* amorphous Ga-Zn oxide (Ga:Zn = 2:1), O atom (neighbours Ga at 1.81 Å (which has 4 O), Zn at 1.90 Å (4 O), Zn at 1.90 Å (4 O); 3.13 Å from the defect) at an O vacancy (charge +2; the missing O was bonded to 2 Ga and 2 Zn; nearest metals Ga at 2.1 Å, Zn at 2.2 Å, Ga at 2.4 Å, Ga at 3.5 Å and Zn at 3.5 Å), 1 eV broadening, energy scale calibrated to ZnO's measured peak: LAK with a full core hole on r²SCAN geometries (remark: not checked against measurements; a learned potential made the glass; includes a lasting rearrangement of the glass) height of the only peak in the O K-edge absorption cross-section 1.23 Mb